First-principles data

At the GGA-PBE level, Ga3PAs2 (I-4m2, No. 119) shows a Debye temperature derived from elastic moduli of 353.9 K.
At the GGA-PBEsol level, InCu2ScO4 (C2/m, No. 12) shows a Debye temperature derived from elastic moduli of 378.8 K.
At the GGA-PBE level, SiGe9 (Imm2, No. 44) shows a Debye temperature derived from elastic moduli of 358.0 K.
At the PET-OMat-S (machine-learned potential) level, Sn2GeSi3N8 (Pm, No. 6) shows a Debye temperature derived from elastic moduli of 512.2 K.
According to GGA-PBE, MgCd2ZnSe4 (I-4) has a Debye temperature derived from elastic moduli of 212.9 K.
According to GGA-PBEsol, CuAu-ordered AlInAs2 (P-4m2, No. 115) has a Debye temperature derived from elastic moduli of 293.6 K.
At the GFN1-xTB (tight binding) level, InGa3AlN5 (R3m) shows a Debye temperature derived from elastic moduli of 416.2 K.
According to GGA-PBE, epsilon-ZrH2 (I4/mmm) has a Debye temperature derived from elastic moduli of 370.1 K.
At the PET-OMat-S (machine-learned potential) level, Ge3Sn3N8 (C2, No. 5) shows a Debye temperature derived from elastic moduli of 462.2 K.
According to revPBE+D3(BJ), AlInSb2 (P-4m2, No. 115) has a Debye temperature derived from elastic moduli of 231.8 K.
According to GGA-PBEsol, Al2CuPt (P4/mmm, No. 123) has a Debye temperature derived from elastic moduli of 320.8 K.
According to GGA-PBE, LiGaS2 (lithium gallium disulfide) (R3m, No. 160) has a Debye temperature derived from elastic moduli of 273.2 K.
According to GGA-PBE, Tl2As2TiS6 (P-3) has a Debye temperature derived from elastic moduli of 193.8 K.
According to GGA-PBEsol, Pb4SeSTe2 (P2/m) has a Debye temperature derived from elastic moduli of 198.4 K.
According to GGA-PBEsol, Cd2SeTe (P4/mmm) (at 1.5 GPa) has a Debye temperature derived from elastic moduli of 226.1 K.
According to PET-MAD-S 1.6+D3(BJ) (machine-learned potential), Ga3In3As4Sb2 (Cm, No. 8) has a Debye temperature derived from elastic moduli of 253.8 K.
According to GGA-PBEsol, Pt2ZnHgF12 (P-1, No. 2) has a Debye temperature derived from elastic moduli of 249.9 K.
At the r²SCAN level, bcc Fe (Im-3m) shows a Debye temperature derived from elastic moduli of 426.6 K. When it is measured, the Debye temperature is 464 K (α, calorimetric, low-temperature limit).
According to GGA-PBEsol, In3PSb2 (Imm2) has a Debye temperature derived from elastic moduli of 218.9 K.
According to WC, Zn3CaO4 (Amm2, No. 38) has a Debye temperature derived from elastic moduli of 297.8 K.
At the MACE-MPA-0 (machine-learned potential) level, CdTe (P63/mmc) shows a Debye temperature derived from elastic moduli of 127.0 K. As measured, CdTe (sphalerite, F-43m) has a Debye temperature of 158 K (best fit to thermal property data).
At the GGA-PBEsol level, CdMgSe2 (P3m1, No. 156) shows a Debye temperature derived from elastic moduli of 200.4 K.
According to GGA-PBEsol, GaYN2 (R-3m, No. 166) has a Debye temperature derived from elastic moduli of 389.2 K.
According to GGA-PBEsol, Pb2CGe (P-4m2, No. 115) has a Debye temperature derived from elastic moduli of 144.2 K.
According to MACE-MPA-0 (machine-learned potential), In5PAs4 (Cm, No. 8) has a Debye temperature derived from elastic moduli of 225.1 K.
At the PET-MAD-S 1.6 (machine-learned potential) level, Al (Fm-3m) shows a Debye temperature derived from elastic moduli of 442.5 K. When it is measured, the Debye temperature is 420 K (cubic).
According to MACE-MPA-0 (machine-learned potential), SnGe2Si2 (Cm) has a Debye temperature derived from elastic moduli of 308.3 K.
According to r²SCAN, NbTaC2 (P4/mmm, No. 123) has a Debye temperature derived from elastic moduli of 641.4 K.
According to GGA-PBEsol, GaB5P3As3 (P3m1, No. 156) has a Debye temperature derived from elastic moduli of 619.6 K.
According to GGA-PBEsol, LuTaO4 (lutetium orthotantalate) (P2_1, No. 4) has a Debye temperature derived from elastic moduli of 443.2 K.
According to PET-OMAD-S (machine-learned potential), SnGe9 (Cm, No. 8) has a Debye temperature derived from elastic moduli of 290.9 K.
According to r²SCAN, Sn2ZnNi (P-3m1, No. 164) has a Debye temperature derived from elastic moduli of 279.6 K.